O_F in Ba5V3O12F apatite (in the growth that favours it most) was studied in r²SCAN with HSE06 band edges (remark: further charges may be stable), where its formation energy for E_F in the middle of the band gap equals 0.86 eV.

S on F's site in BaGaF5 in P212121 (site 4a at 0.02 0.86 0.0, in the growth that favours it most) was studied in r²SCAN with HSE06 band edges (remark: further charges may be stable), where its formation energy for E_F in the middle of the band gap equals 2.43 eV.

C_As in tetragonal SrZnAsF in #129 (in the growth that favours it most) was studied in r²SCAN with HSE06 band edges (remark: further charges may be stable), where its formation energy for E_F in the middle of the band gap equals 2.67 eV.

Within r²SCAN+rVV10 with HSE06 band edges, V_Na in rhombohedral Na4HgP2 in #166 (site 6c at 0 0 0.4, in the growth that favours it most) (remark: further charges may be stable) is found to have a formation energy for E_F in the middle of the band gap of 1.13 eV.

Within r²SCAN with HSE06 band edges, Ga_Sr in triclinic Sr3Ga4O9 in #2 (site 2i at 0.31 0.21 0.46, in the growth that favours it most) is found to have a formation energy for E_F in the middle of the band gap of 0.68 eV.

Within r²SCAN with HSE06 band edges, Hf_La in orthorhombic LaRhO3 (in the growth that favours it most) (remark: further charges may be stable) is found to have a formation energy for E_F in the middle of the band gap of 1.02 eV.

Ni_Mg in rhombohedral BaMg(CO3)2 in #148 (in the growth that favours it most) was studied in r²SCAN with HSE06 band edges, where its formation energy for E_F in the middle of the band gap equals 0.46 eV.

F_S in monoclinic SrSn3S4 in #6 (site 1a at 0.92 0 0.74, in the growth that favours it most) was studied in r²SCAN+rVV10 with HSE06 band edges, where its formation energy for E_F in the middle of the band gap equals 1.43 eV.

Within r²SCAN with HSE06 band edges, C_Al in orthorhombic Al4CO4 in #36 (site 8b at 0.23 0.34 0.79, in the growth that favours it most) is found to have a formation energy for E_F in the middle of the band gap of 7.13 eV.

Within r²SCAN with HSE06 band edges, Zn_Ga in β-GaN (in the growth that favours it most) (remark: further charges may be stable) is found to have a formation energy for E_F in the middle of the band gap of 1.68 eV.

Within r²SCAN with HSE06 band edges, La vacancy in La2ZnTiO6 in P21/c (in the growth that favours it most) (remark: further charges may be stable) is found to have a formation energy for E_F in the middle of the band gap of 0.63 eV.

N_Te in cubic CdTe (in the growth that favours it most) was studied in r²SCAN+rVV10 with HSE06 band edges, where its formation energy for E_F in the middle of the band gap equals 2.82 eV.